First-principles data

monoclinic zirconium oxide, Ti on the Zr site (Ti_Zr), charge +2, spin 1, about C1 symmetry, nucleus: Zr with 7 O at 2.02 to 2.33 Å, 2.33 Å from the atom with the most spin | DD-PBE0 on HSE06 geometries (remark: hardly checked against measurements for such a metal; a lower, rearranged state exists; the isotropic part is numerically unsure by about 3 MHz; the isotropic part lacks core polarization) | ⁹¹Zr Fermi contact term A_iso 7.90 MHz